A surface Co atom (bonded to H and 9 Co, and to Si of the adsorbate; 0.1 Å above the adsorbate-free surface's top heavy atom; one of 2 alike) beside reacted SiH2Cl2 (split into Cl2Si (on Co) and 2 × H (on Co)) on bare Co(0001) (coverage 1.19 per nm²) was studied in PBEsol ΔSCF on r²SCAN+rVV10 geometries (remark: its lab check passed, but had no case like this; its calibration, in a metal, may not carry over; other products may be lower; about the mean of a spin-split line), where its core-level Co 2p3/2 binding energy (from the Fermi level, calibrated to one measured line) equals 778.36 eV.